Calculations on CsRbCaH4 [I4mm] with DFT-PBEsol yield an elastic constant C13 of 7.77 GPa, an elastic constant C33 of 33.79 GPa, an elastic constant C44 of 8.89 GPa, a Poisson's ratio (Hill average) of 0.224, a longitudinal speed of sound in a polycrystal of 3.440 km/s and a transverse speed of sound in a polycrystal of 2.052 km/s.

With DFT-PBEsol, we obtain for Na3Ba3AsSb2 [P-62m] an elastic constant C13 of 19.28 GPa, an elastic constant C33 of 59.01 GPa, an elastic constant C44 of 24.28 GPa, a Poisson's ratio (Hill average) of 0.229, a longitudinal speed of sound in a polycrystal of 3.539 km/s and a transverse speed of sound in a polycrystal of 2.098 km/s.

With DFT-PBEsol, we obtain for TiIr2Al [I4/mmm] an elastic constant C13 of 175.7 GPa, an elastic constant C33 of 390.0 GPa, an elastic constant C44 of 127.1 GPa, a Drude plasma energy (mean over directions) of 4.821 eV, a Drude plasma energy (in the basal plane) of 1.333 eV and a Drude plasma energy (along c) of 8.135 eV.

With hybrid DFT (HSE06), we obtain for NaYIn2Cl6 [R3] an elastic constant C13 of 9.23 GPa, an elastic constant C33 of 16.65 GPa, an elastic constant C44 of 7.20 GPa, a Poisson's ratio (Hill average) of 0.316, a longitudinal speed of sound in a polycrystal of 2.752 km/s and a transverse speed of sound in a polycrystal of 1.429 km/s.